CaMgAuAl (C2/m), (001) surface, 22.7 Å film by optPBE-vdW (remark: doubtful: it includes the strain energy of another functional's geometry) => surface energy 1.0 J/m2
LaO₂ (010) (No. 2), 12.7 Å film by PBEsol => surface energy 0.7 J/m2
Hf₂RuRh (110) (No. 123), 6.8 Å film by MACE-MPA-0 (machine-learned potential) => surface energy 1.7 J/m2
Zr₄NiP (101) (No. 124), 8.1 Å film by HSE06 (remark: doubtful: it includes the strain energy of another functional's geometry) => surface energy 1.8 J/m2
LaMnFeSi2 (I-4m2), (100) surface, 7.9 Å film by HSE06 (remark: doubtful: it includes the strain energy of another functional's geometry) => surface energy 1.8 J/m2
Sr₃PdP₄ (100) (No. 71), 11.5 Å film by r2SCAN+SOC (remark: doubtful: it includes the strain energy of another functional's geometry) => surface energy 1.0 J/m2
Ba5Sr2Au2 (P-3m1), (11-20) surface, 6.7 Å film by MACE-MPA-0 (machine-learned potential) => surface energy 0.3 J/m2
Nb₅Cr (010) (No. 65), 6.7 Å film by PET-OMAD-S (machine-learned potential) => surface energy 2.1 J/m2
MgCdZn₂O₄ (100) (No. 119), 11.1 Å film by MACE-MPA-0 (machine-learned potential) => surface energy 0.5 J/m2
IrPt4Pd3 (I4/mmm), (100) surface, 7.8 Å film by PET-OMat-S (machine-learned potential) (remark: doubtful: the cells may differ in a second way, such as a distortion that only some of them made, so their differences needn't come from the stated change) => surface energy 1.9 J/m2
ordered Ga₀.₂Al₀.₈N (001) (No. 71), 7.2 Å film by HISS (remark: doubtful: it includes the strain energy of another functional's geometry) => surface energy 3.7 J/m2
TiCu₂ (100) (No. 63), 11.8 Å film by HSE06 (remark: doubtful: it includes the strain energy of another functional's geometry) => surface energy 2.2 J/m2
CaCl2-type platinic oxide (100), 11.2 Å film by HSE06 (remark: doubtful: it includes the strain energy of another functional's geometry) => surface energy 2.1 J/m2
V₃Ru₄Zn (11-20) (No. 166), 6.3 Å film by WC (remark: doubtful: it includes the strain energy of another functional's geometry) => surface energy 2.9 J/m2
Ag₈Zn₂Ga (110) (No. 12), 7.8 Å film by SOGGA (remark: doubtful: it includes the strain energy of another functional's geometry) => surface energy 1.3 J/m2
Mn2FeSn (F-43m), (110) surface, 6.3 Å film by r2SCAN => surface energy 1.1 J/m2